Compound	Space group	experimental value	Method	Result
Cd2Mn3O8	C2/m, no. 12	-	r2SCAN+U	volume magnetization μ0M 0.72 T
BaAg2BiF8	Pmn21, no. 31	-	r2SCAN	volume magnetization μ0M 0.060 T; spin polarization P at the Fermi energy -100 %
FrCr5Se8	C2/m	-	r2SCAN	volume magnetization μ0M 0.55 T
RbMgRuBr6	P312, no. 149	-	r2SCAN+rVV10	volume magnetization μ0M 0.040 T
CaAg4Br8	R-3m, no. 166	-	r2SCAN+rVV10	volume magnetization μ0M 0.064 T; spin polarization P at the Fermi energy -86 %
Lu3Pt	Pnma, no. 62	-	r2SCAN	volume magnetization μ0M 0.028 T; spin polarization P at the Fermi energy 9 %
Fe6Ni5Zn	Cmmm, no. 65	-	r2SCAN	volume magnetization μ0M 1.73 T; spin polarization P at the Fermi energy -58 %
Sc3WFe8	R3m, no. 160	-	r2SCAN	volume magnetization μ0M 1.02 T; spin polarization P at the Fermi energy 10 %
vanadyl selenite (VO(SeO3))	P21/c, no. 14	-	r2SCAN+U	volume magnetization μ0M 0.15 T
Fe4Rh	I4/m	Fe0.8Rh0.2 (alloy): saturation moment per atom 2.42 μB	r2SCAN	volume magnetization μ0M 2.29 T; spin polarization P at the Fermi energy -40 %
VAsTe4	C2/m	-	r2SCAN+rVV10	volume magnetization μ0M 0.096 T; spin polarization P at the Fermi energy 0.0 %
Ba3Sr4Au2	C2/m, no. 12	-	r2SCAN	volume magnetization μ0M 0.013 T; spin polarization P at the Fermi energy -5 %
K4Pu2Br9	P-3c1, no. 165	-	r2SCAN+U	volume magnetization μ0M 0.22 T
SrNiIr	Imma, no. 74	-	r2SCAN	volume magnetization μ0M 0.070 T; spin polarization P at the Fermi energy -6 %
C30H30Gd2N2O16	P-1, no. 2	-	r2SCAN+rVV10	volume magnetization μ0M 0.21 T
VMnRuPt	Pmmm	-	r2SCAN	volume magnetization μ0M 0.62 T; spin polarization P at the Fermi energy -15 %
Sc3CoNi2	Cmmm, no. 65	-	r2SCAN	volume magnetization μ0M 0.13 T; spin polarization P at the Fermi energy 25 %
FeCo3P4	Pm, no. 6	-	r2SCAN	volume magnetization μ0M 0.036 T; spin polarization P at the Fermi energy 48 %
Nb3BrCl7	Cm	-	r2SCAN+rVV10	volume magnetization μ0M 0.046 T
Zr6NiGa2	P-62m	-	r2SCAN	volume magnetization μ0M 0.046 T; spin polarization P at the Fermi energy -19 %
VPd14Sn	P4/mmm, no. 123	-	r2SCAN	volume magnetization μ0M 0.050 T; spin polarization P at the Fermi energy 25 %
MgZr2Fe	P4/mmm, no. 123	-	r2SCAN	volume magnetization μ0M 0.047 T; spin polarization P at the Fermi energy 0.0 %
CsSrVBr6	P312, no. 149	-	r2SCAN+U+rVV10	volume magnetization μ0M 0.065 T
CaLaCoFeO6	Pc	-	r2SCAN+U	volume magnetization μ0M 0.63 T